DFT results

formula & case & theory & remark & phonon frequency (below which 50% of the heat is carried) [THz] & phonon mean free path (below which 50% of the heat is carried) [nm] \\
\hline
4H-SiC & Sc at the C position, 4H, h-site C, charge +3, 2 unpaired electrons, Sc off-site, interstitial-plus-vacancy-like, no free-carrier scattering, 1×10²⁰ cm⁻³, 300 K, RTA & HSE06 (partly with r2SCAN force constants) + T-matrix and Boltzmann transport & the same calculation in r2SCAN missed its lab check on dopants that give free carriers; the defect's scattering is probably a little low; leaves out scattering by the defect's spin or reorientation; from a small supercell, whose images affect the defect strongly & 2.1 & 2400 \\